Computed values

Sr2Pd2Ag in Immm | DFT (r2SCAN) (remark: metallic, and in good metals electrons carry most of the heat) | B/G 2.63 | longitudinal elastic wave velocity (v<sub>l</sub>) 3.64 km s⁻¹ | sound velocity v<sub>T</sub> (shear mode) 1.83 km s⁻¹ | average sound speed v<sub>avg</sub> 2.05 km s⁻¹ | T<sub>Debye</sub> 210 K | minimum lattice thermal conductivity 0.48 W m⁻¹ K⁻¹